First-principles data

Zn3MnO4 (P-43m) was studied in r²SCAN+U, where its shear modulus equals 35 GPa and its Young's modulus equals 98 GPa.
Within DFT-r2SCAN, LiAlSi3 (Pnma, No. 62) is found to have a shear modulus of 45 GPa and a Young's modulus of 113 GPa.
Within r²SCAN+rVV10, Cu2ZnBeTe4 (I-42m, No. 121) is found to have a shear modulus of 17 GPa and a Young's modulus of 47 GPa.
Cu2MgZrO4 (P2/m, No. 10) was studied in DFT-r2SCAN, where its shear modulus equals 47 GPa and its Young's modulus equals 126 GPa.
Sr15LaBi12Br4 (Im-3m) was studied in DFT (LDA), where its shear modulus equals 12 GPa and its Young's modulus equals 32 GPa.
fergusonite LaNbO4 was studied in DFT-r2SCAN, where its shear modulus equals 39 GPa and its Young's modulus equals 104 GPa.
Within DFT-r2SCAN, Fe13Ga3 (Amm2, No. 38) is found to have a shear modulus of 64 GPa and a Young's modulus of 168 GPa.
Within DFT-r2SCAN, ZrBe2C2 (P-3m1, No. 164) is found to have a shear modulus of 201 GPa and a Young's modulus of 460 GPa.
BaPrCuS3 (Cmcm, No. 63) was studied in r²SCAN+rVV10, where its shear modulus equals 23 GPa and its Young's modulus equals 60 GPa.
Th2Ni2InBi (R3m, No. 160) was studied in DFT-r2SCAN, where its shear modulus equals 47 GPa and its Young's modulus equals 121 GPa.
ZnSiO3 (R3c) was studied in DFT-r2SCAN, where its shear modulus equals 155 GPa and its Young's modulus equals 389 GPa.
NaZrSe2 (I41/amd) was studied in DFT-r2SCAN, where its shear modulus equals 34 GPa and its Young's modulus equals 88 GPa.
PbGeS2 (P21/c) was studied in r²SCAN+rVV10, where its shear modulus equals 18 GPa and its Young's modulus equals 47 GPa.
CsF3 (R-3m, No. 166) was studied in DFT-r2SCAN, where its shear modulus equals 9 GPa and its Young's modulus equals 24 GPa.
Within r²SCAN+U, Mo2O5 (C2/c, No. 15) is found to have a shear modulus of 68 GPa and a Young's modulus of 173 GPa.
Tm2Cu(SO4)2(TeO3)2 (P-1, No. 2) was studied in r²SCAN+U, where its shear modulus equals 38 GPa and its Young's modulus equals 95 GPa.